Simulation summary

* ZrTa3O6 (R-3): evGW0@r2SCAN calculated E_g (direct) 2.461 eV